{"formula": "Ge2SeS3", "sg": "C2", "xc": "GGA-PBEsol", "mean electron effective mass [electron masses]": 0.68}